[PBE+rVV10L] ZnSb2 (space group Pa-3, No. 205), (001) surface, film thickness 16.4 Å (remark: doubtful: it includes the strain energy of another functional's geometry): surface energy = 0.3 J/m2
[rigid-ion Morse (force field)] reidite (ZrSiO4) (space group I41/a), (001) surface, 8.0 Å film: surface energy = 1.7 J/m2
[r2SCAN+D3(BJ)] zinc telluride (space group F-43m, No. 216), (110) surface, film thickness 10.7 Å (remark: doubtful: it includes the strain energy of another functional's geometry): surface energy = 0.5 J/m2; vs experiment: surface energy 0.56 J/m² ((110) face, fracture energy, fracture experiments)
[SevenNet-l3i5 (machine-learned potential)] rock-salt lutetium monosulfide, (001) surface, film thickness 15.9 Å: surface energy = 0.5 J/m2
[r2SCAN+SOC] LuNaSSe (space group I41md, No. 109), (110) surface, film thickness 11.9 Å (remark: doubtful: it includes the strain energy of another functional's geometry): surface energy = 0.7 J/m2
[r2SCAN+SOC] face-centered cubic palladium, (111) surface, film thickness 8.9 Å (remark: doubtful: it includes the strain energy of another functional's geometry): surface energy = 1.5 J/m2; vs experiment: Pd (fcc, Fm-3m): mean surface energy 2.1 J/m²
[PBE] BaSiN2 (space group Cmce, No. 64), (001) surface, film thickness 3.8 Å: surface energy = 1.1 J/m2
[LDA] lanthanum hexaboride (space group Pm-3m, No. 221), (111) surface, film thickness 11.9 Å (remark: doubtful: it includes the strain energy of another functional's geometry): surface energy = 1.9 J/m2
[PET-MAD-S 1.6 (machine-learned potential)] Hg2STe (space group R3m, No. 160), (11-20) surface, film thickness 6.5 Å: surface energy = 0.2 J/m2
[LDA] Cd4ZnTe5 (space group Imm2), (100) surface, 9.2 Å film (remark: doubtful: it includes the strain energy of another functional's geometry): surface energy = 0.4 J/m2
[PBE] M'-yttrium tantalate, (010) surface, film thickness 16.3 Å (remark: doubtful: it includes the strain energy of another functional's geometry): surface energy = 0.6 J/m2
[vdW-DF-cx] Co (space group Fm-3m), (001) surface, 5.2 Å film (remark: doubtful: it includes the strain energy of another functional's geometry): surface energy = 3.4 J/m2; vs experiment: Co (Fm-3m): mean surface energy 1.95 J/m² (solid-vapour, near melting point)
[PBE] FeB-type TiSi (space group Pnma), (001) surface, 7.5 Å film: surface energy = 2.4 J/m2
[PET-OMat-S (machine-learned potential)] TiWSi4 (space group F222, No. 22), (110) surface, film thickness 4.1 Å: surface energy = 1.8 J/m2
[LDA] hcp elemental silver, (10-10) surface, film thickness 9.9 Å (remark: doubtful: it includes the strain energy of another functional's geometry): surface energy = 1.2 J/m2; vs experiment: Ag (phase not stated): mean surface energy 1.12 J/m² (at melting point)
[PBEsol] HfZrTiN3 (space group Imm2, No. 44), (010) surface, film thickness 4.4 Å: surface energy = 1.6 J/m2
[PET-MAD-S 1.6 (machine-learned potential)] LaRu2P2 (space group I4/mmm, No. 139), (101) surface, film thickness 11.4 Å: surface energy = 1.6 J/m2
[PET-OMAD-S (machine-learned potential)] CuPt-type Ga2AsSb, (11-20) surface, film thickness 6.3 Å: surface energy = 0.5 J/m2
[LDA] ilmenite-type lithium tantalate (space group R-3, No. 148), (0001) surface, film thickness 19.3 Å (remark: doubtful: it includes the strain energy of another functional's geometry): surface energy = 0.3 J/m2
[r2SCAN] Cs2GeI6 (space group Fm-3m, No. 225), (111) surface, film thickness 19.6 Å (remark: doubtful: it includes the strain energy of another functional's geometry): surface energy = 0.1 J/m2
[LDA] Ni3Ge2 (space group P-6m2, No. 187), (11-20) surface, film thickness 7.7 Å (remark: doubtful: it includes the strain energy of another functional's geometry): surface energy = 1.6 J/m2
[MACE-MPA-0 (machine-learned potential)] NiFe (space group R-3m, No. 166), (11-20) surface, film thickness 7.5 Å: surface energy = 2.5 J/m2
[MACE-MPA-0 (machine-learned potential)] HfNbCN (space group P-6m2, No. 187), (11-20) surface, film thickness 5.6 Å: surface energy = 1.7 J/m2
[PET-OMAD-S (machine-learned potential)] NbRu2Al (space group P4/mmm, No. 123), (110) surface, film thickness 6.6 Å: surface energy = 2.4 J/m2